At the r2SCAN level, CaU2O6 in P-3m1, trigonal shows a volume of 13.1 A^3/atom.

According to r2SCAN+rVV10, Sb4Te2S in R-3m, rhombohedral has a rigidity modulus of 20 GPa and a Young modulus of 49 GPa.

At the r2SCAN level, a neutral O-site vacancy in BaScO3 in Pm-3m, cubic shows a M_tot(with vacancy) − M_tot(pristine) of -2 μB.

According to HSE06, Sr24Nb15SbO64 in R3m has a calculated energy band gap of 5.53 eV.

According to r2SCAN, MnPtO4 in P21/c, monoclinic has a magnetic moment of 0.00 μB/atom.

At the r2SCAN level, Zr2Rh5Al in Pbam, orthorhombic shows a volume of 15.3 A^3/atom.

At the DD-r2SCANH with spin-orbit coupling level, Cs4SeCl2 in I41/amd, tetragonal shows a DD-r2SCANH minimum direct gap minus fundamental gap of 0.00 eV.

According to HSE06 (on a learned potential's structures, which DFT didn't relax again where its forces were small, with any size correction from that potential's own relaxations, and in HSE06's lattice), inverse trirutile Cr2TeO6 has a HSE06 migration barrier of interstitial Cu along the lowest-energy path of 1.199 eV.